DFT results

Task: estimate the r²SCAN result for Cu replacing Ge in ilmenite-type zinc metagermanate in R-3 (site fraction 1/8).
Answer: substitution energy 5.01 eV